Calculated properties

rhombohedral InAlO3 (R-3, #148) by r²SCAN => me* 0.30 m₀
orthorhombic MgPt3O6 (Cmmm, #65) by MN15 => calculated band gap 3.32 eV
TiHfNiAu (P4mm) by PBEsol (remark: without LO-TO splitting) => highest-frequency Γ mode without LO–TO splitting 243 cm^-1
monoclinic Cd2MnI5Cl (Cm, #8), uniaxial strain ∥ [100]: +3%, transverse dimensions constant by r2SCAN+rVV10 (remark: without LO-TO splitting) => highest-frequency Γ mode without LO–TO splitting 190 cm^-1
rhombohedral Mg3Sc2O6 (R3m, #160) by r²SCAN => ΔEf -3.25 eV/atom
tetragonal NbPt2Zn3 (P4/mmm, #123) by PBEsol => bulk elastic modulus 184 GPa
Ti3NbC2N2 (P4mm) by PBEsol => ΔEf -1.34 eV/atom
trigonal ZrSn2S3Se3 (P3m1, #156), uniaxial strain ∥ [11-20]: +1.5%, transverse dimensions constant by PET-MAD-S 1.6+D3(BJ) (machine-learned potential) => lowest optical phonon frequency at Γ (imaginary shown as negative) 20.39 cm^-1